First-principles data

At the HSEsol level, the ordered In0.5Al0.5As0.5Sb0.5 (11-20) surface (space group P3m1) (6.5 Å thick film) shows a theoretical minimum direct band gap of 1.613 eV.

At the rev-vdW-DF2 level, Nb2CP (space group P6_3/mmc) shows a near-Fermi-level density of states (DOS, window half-width ≈ 0.4 eV) of 0.343 states/eV per atom.

According to AM05, AlBN2 (space group Pmc21) has a cell volume per atom of 8.1 Å³ per atom.

At the HSE06 level, a sheet of GeSSe (space group P3m1) (3 layers) (remark: doubtful: the step to a band edge, which was taken from another method's bands, may not hold here) shows an ionization potential (IP) of 5.80 eV.